DFT results

formula	case	method	remark	result
a-InGaZnO (In:Ga:Zn = 1:3:6)	O atom (bonded to 2 In and 2 Zn; 2.83 Å from the defect) at an O vacancy (charge +2; the missing O was bonded to 4 Zn; nearest metals Zn at 2.2 Å, Zn at 2.3 Å, Zn at 2.5 Å, Zn at 2.6 Å and Zn at 2.7 Å)	LAK on r²SCAN geometries	such values missed their lab check; a learned potential made the glass	¹⁷O quadrupolar coupling constant C_Q 2.37 MHz
amorphous InGaZnO4	O atom (bonded to 1 In, 1 Ga and 2 Zn; 3.24 Å from the defect) at interstitial H (charge -1; as H on metal; nearest metals Zn at 1.6 Å, In at 1.9 Å, Zn at 2.6 Å, Ga at 3.0 Å and In at 3.3 Å)	LAK on r²SCAN geometries	such values missed their lab check; a learned potential made the glass; usually not the lowest form at this charge	¹⁷O quadrupolar coupling constant C_Q -3.47 MHz
a-InGaZnO (In:Ga:Zn = 2:1:2)	O atom (bonded to 1 In, 1 Ga and 2 Zn; 3.69 Å from the defect) at interstitial H (charge +1; as a hydroxyl; nearest metals Zn at 2.5 Å, Zn at 2.6 Å, In at 2.8 Å, Zn at 2.9 Å and Zn at 3.0 Å)	r2SCAN meta-GGA	such values missed their lab check; a learned potential made the glass	¹⁷O quadrupolar coupling constant C_Q 3.49 MHz; quadrupolar asymmetry 0.86
non-crystalline In2O3	O atom (bonded to 3 In; 2.76 Å from the defect) at interstitial H (charge +1; as a hydroxyl; nearest metals In at 2.6 Å, In at 2.7 Å, In at 2.8 Å, In at 2.9 Å and In at 3.1 Å)	HSE06 on r²SCAN geometries	such values missed their lab check; a learned potential made the glass	¹⁷O quadrupolar coupling constant C_Q 3.15 MHz
a-InGaZnO (In:Ga:Zn = 1:3:2)	O atom (bonded to 1 In, 1 Ga and 1 Zn; 2.99 Å from the defect) at an O vacancy (charge 0; the missing O was bonded to 1 In, 1 Ga and 2 Zn; nearest metals Ga at 1.5 Å, Zn at 1.5 Å, Zn at 2.3 Å, In at 2.7 Å and Ga at 3.4 Å)	HSE06 on r²SCAN geometries	such values missed their lab check; a learned potential made the glass	¹⁷O quadrupolar coupling constant C_Q 6.37 MHz
a-InGaZnO (In:Ga:Zn = 2:1:1)	O atom (bonded to 2 In and 2 Zn; 2.74 Å from the defect) at an O vacancy (charge +2; the missing O was bonded to 2 In and 1 Zn; nearest metals In at 2.2 Å, Zn at 2.4 Å, In at 2.4 Å, In at 3.1 Å and Zn at 3.2 Å)	r2SCAN meta-GGA	such values missed their lab check; a learned potential made the glass	¹⁷O quadrupolar coupling constant C_Q -3.04 MHz; quadrupolar asymmetry 0.72
a-InGaZnO (In:Ga:Zn = 1:1:4)	O atom (bonded to 2 Ga and 1 Zn at 1.82 to 1.92 Å), sample 2, generated by quenching, no defect introduced	HSE06 on r²SCAN geometries	such values missed their lab check; a learned potential made the glass	¹⁷O quadrupolar coupling constant C_Q 4.79 MHz
a-Ga-Zn-O (cation ratio Ga:Zn = 1:5)	O atom (bonded to 4 Zn at 1.89 to 2.10 Å), sample 1, generated by quenching, no defect introduced	r2SCAN meta-GGA	such values missed their lab check; a learned potential made the glass; the sign means little, as η is near 1	¹⁷O quadrupolar coupling constant C_Q -2.51 MHz; quadrupolar asymmetry 0.98
a-InGaZnO (In:Ga:Zn = 2:1:3)	O atom (bonded to 2 In, 1 Ga and 1 Zn; 3.06 Å from the defect) at an O vacancy (charge +2; the missing O was bonded to 1 In, 1 Ga and 2 Zn; nearest metals Zn at 2.1 Å, Zn at 2.2 Å, In at 2.4 Å, Ga at 2.5 Å and In at 3.0 Å)	r2SCAN meta-GGA	such values missed their lab check; a learned potential made the glass	¹⁷O quadrupolar coupling constant C_Q 3.22 MHz; quadrupolar asymmetry 0.38
amorphous In-Ga-Zn oxide (In:Ga:Zn = 2:2:1)	O atom (bonded to 1 In, 1 Ga and 1 Zn at 1.81 to 2.20 Å), defect-free, quenched sample 3	LAK on r²SCAN geometries	such values missed their lab check; a learned potential made the glass	¹⁷O quadrupolar coupling constant C_Q 5.07 MHz
amorphous In-Ga oxide (In:Ga = 2:1)	O atom (bonded to 3 In; 3.10 Å from the defect) at an O vacancy holding two H (charge 0; as two H on metals; the missing O was bonded to 4 In; nearest metals In at 2.1 Å, In at 2.2 Å, In at 2.6 Å, In at 2.6 Å and In at 3.5 Å)	r2SCAN meta-GGA	such values missed their lab check; a learned potential made the glass	¹⁷O quadrupolar coupling constant C_Q 4.82 MHz; quadrupolar asymmetry 0.60
a-In-Zn-O (cation ratio In:Zn = 1:3)	O atom (neighbours Zn at 1.98 Å (which has 4 O), In at 2.06 Å (5 O), Zn at 2.07 Å (4 O), In at 2.17 Å (5 O); 3.47 Å from the defect) at an O vacancy (charge +2; the missing O was bonded to 1 In and 3 Zn; nearest metals Zn at 1.7 Å, In at 2.0 Å, Zn at 2.6 Å, Zn at 3.1 Å and Zn at 3.2 Å)	LAK on r²SCAN geometries	such values missed their lab check; a learned potential made the glass	¹⁷O quadrupolar coupling constant C_Q -2.24 MHz; quadrupolar asymmetry 0.75